Computed values

According to r²SCAN + Landauer transport, an interstitial C atom at the 48.9° asymmetric Σ51 grain boundary (1 -4 0)/(-10 -2 7) of bcc Mo (site ranked 1 of 123 from the most stable by a learned potential, 0.81 solute atoms per nm²) (remark: this method missed its lab check on pure metals' clean boundaries) has a solute-induced increase in specific grain boundary resistance of -0.026 fΩ m², an AR of 0.993 fΩ m², a mean reflection coefficient for electrons arriving from the (1 -4 0) grain of 55.7 %, a mean reflection coefficient for electrons arriving from the (-10 -2 7) grain of 53.5 % and a Landauer–Büttiker conductance per unit area of 0.5503 ×10¹⁵ S/m². According to r²SCAN + Landauer transport, C at the (20-21)[1-210] symmetric tilt grain boundary in hcp Ru (interstitial, 1.39 solute atoms per nm²) (remark: this method missed its lab check on pure metals' clean boundaries; may not be converged) has a solute-induced increase in specific grain boundary resistance of -0.034 fΩ m², an AR of 0.432 fΩ m², an average reflection probability R of 39.4 % and a Landauer–Büttiker conductance per unit area of 0.9108 ×10¹⁵ S/m².